Zr on W's site beside O on Se's site in free-standing monolayer 2H-WSe2 | rev-vdW-DF2 | stable charge state at midgap Fermi level: -1 e
Pt interstitial within a freestanding 1T-PtS2 monolayer | rev-vdW-DF2 (remark: a further charge may be stable) | stable charge state at midgap Fermi level: 0.00 e
adsorbed H atom on suspended single-layer penta-PdSe2 | hybrid DFT (HSE06) | stable charge state at midgap Fermi level: 0.00 e | upper limit of the stable charge-state range: 1 e | q_min (stable charge states): -1 e
Br substitutional at the Te site of freestanding single-layer 2H-MoTe2 | r2SCAN+rVV10 | stable charge state at midgap Fermi level: 1 e
Zr_W–V_S complex in free-standing monolayer 2H-WS2 | hybrid DFT (HSE06) | stable charge state at midgap Fermi level: -1 e | upper limit of the stable charge-state range: 0.00 e | q_min (stable charge states): -2 e
interstitial of N within the atomic layer of free-standing single-layer WSi2N4 | hybrid DFT (HSE06) (remark: a charge is only barely stable) | stable charge state at midgap Fermi level: -1 e | upper limit of the stable charge-state range: 1 e | q_min (stable charge states): -1 e
a vacancy of Se beside a vacancy of Se across the layer in free-standing monolayer 1T-PtSe2 | dielectric-dependent range-separated hybrid r2SCAN | stable charge state at midgap Fermi level: 0.00 e | upper limit of the stable charge-state range: 1 e | q_min (stable charge states): -1 e
vacancy of S in free-standing monolayer WSSe (Janus 2H) | rev-vdW-DF2 | stable charge state at midgap Fermi level: 0.00 e